We ran GGA-PBEsol on ZrHfSr2O6 [#160] and found that its average electron effective mass is 0.64 m_0.
We ran GGA-PBEsol on HfGe2SiO8 [#6] and found that its average electron effective mass is 0.40 m_0.